DFT results

monoclinic CdBe3F8 (space group C2/m, no. 12) / DFT-PBEsol / average distance from the Be site to its 6 nearest neighbors: 1.812 Å
monoclinic CaBeO4 (space group P2_1/c, no. 14) / DFT-PBEsol / average distance from the Be site to its 6 nearest neighbors: 1.937 Å